First-principles data

Within r2SCAN, an O atom (bonded to 2 In and 1 Ga at 1.84 to 2.08 Å) in low-density a-InGaZnO₄ (ρ = 4.75 g/cm³) (melt-quench model no. 2, without defects) (remark: such values missed their lab check; a learned potential made the glass) is found to have a ¹⁷O C_Q of 4.74 MHz and an EFG asymmetry parameter η of 0.27.
A S-for-O substitution (S_O) in α-quartz SiO₂ (charge +1, spin 1/2, about C1 symmetry, nucleus: O with 2 Si at 1.62 Å, 2.93 Å from the atom with the most spin) was studied in HSE06, where its ¹⁷O A-tensor eigenvalue of smallest magnitude equals -5.63 MHz, its oxygen-17 hyperfine interaction tensor eigenvalue with the middle absolute value equals -5.69 MHz, its principal component of A(¹⁷O) with the largest absolute value equals -16.8 MHz and its core-polarisation term of the isotropic ¹⁷O HFCC equals 2.73 MHz.